H₇LuMgTi (space group P-1) by r²SCAN+rVV10 → magnetic moment per atom 0.0 μ_B/atom
ordered GaSb₀.₅As₁.₅ (space group P3m1) by r²SCAN+rVV10 → magnetic moment per atom 0.0 μ_B/atom
MnScTi₂ (space group Immm) by r2SCAN meta-GGA → magnetic moment per atom 0.0 μ_B/atom
CuS₂Y (space group I-42d) by r2SCAN meta-GGA → magnetic moment per atom 0.0 μ_B/atom
Co3CuBeSi3 (space group R3) by r2SCAN meta-GGA → magnetic moment per atom 0.0 μ_B/atom
arsenic trioxide (As₂O₃) (space group Cc) by HSE06+D3 → magnetic moment per atom 0.0 μ_B/atom
B₄HfMn (space group Pbam) by r2SCAN meta-GGA → magnetic moment per atom 0.0 μ_B/atom
antimony arsenide (SbAs) (space group R-3m) by r²SCAN+D4 → magnetic moment per atom 0.0 μ_B/atom
NbPd₃Te₃ (space group C2/m) by r²SCAN+rVV10 → magnetic moment per atom 0.0 μ_B/atom
ordered Zr₀.₇₅Ti₀.₂₅B₂ (space group Pmmm) by r2SCAN meta-GGA → magnetic moment per atom 0.0 μ_B/atom
Al₃Cu₈SnTi₄ (space group Pm-3m) by r2SCAN meta-GGA → magnetic moment per atom 0.0 μ_B/atom
BaO₃Os (space group P6₃/mmc) by DFT (PBEsol) → magnetic moment per atom 0.0 μ_B/atom
MoNbO₂ (space group Pm) by r2SCAN meta-GGA (remark: the magnetic order is undecided) → magnetic moment per atom 0.1 μ_B/atom
C₂₈H₂O₁₀N₂₈S₄ (space group P-1) by HSE06+D3 → magnetic moment per atom 0.0 μ_B/atom
Fe₂O₅Pb₂ (space group Pbcn) by r2SCAN meta-GGA → magnetic moment per atom 0.0 μ_B/atom
NiGe3 (space group C2/m) by r2SCAN meta-GGA → magnetic moment per atom 0.0 μ_B/atom
GeMoO₆Ti (space group P-1) by r²SCAN+U → magnetic moment per atom 0.0 μ_B/atom
B₆Co₂₀Ni₃ (space group Fm-3m) by r2SCAN meta-GGA → magnetic moment per atom 1.1 μ_B/atom
AlIrO₃ (space group P6₃/mmc) by r2SCAN meta-GGA → magnetic moment per atom 0.0 μ_B/atom
CoCuFeNiO₄ (space group P2₁/m) by r²SCAN+U → magnetic moment per atom 0.0 μ_B/atom
Si₃Ti₂Y₂ (space group Pnma) by r2SCAN meta-GGA → magnetic moment per atom 0.0 μ_B/atom
Ba₂FP (space group P4/nmm) by r2SCAN meta-GGA → magnetic moment per atom 0.0 μ_B/atom
Ag₂CdGeO₄ (space group P-1) by r2SCAN meta-GGA → magnetic moment per atom 0.0 μ_B/atom
NbNi₃P₃ (space group P6₃/mmc) by r²SCAN+rVV10 → magnetic moment per atom 0.0 μ_B/atom